First-principles data

interstitial H close to the a-Al2O3/(-201)-oriented β-Ga2O3 interface (amorphous Al2O3 layer, 4.7 Å away from interface 1, bonded to 1 oxygen when the charge is +1 and to 2 aluminum when it is -1) was studied in HSE06 (remark: one site in one model; a metastable level; this method missed its lab check), where its defect transition energy (0/-1) measured upward from the top of the β-Ga2O3 valence band equals 3.40 eV, its transition level below conduction band of β-Ga2O3 (0/-1) equals 0.79 eV, its thermodynamic charge-state transition energy (0/-1) measured from the valence band top of amorphous Al2O3 equals 2.72 eV and its trap depth below the conduction band of amorphous Al2O3, 0/-1 transition equals 2.71 eV.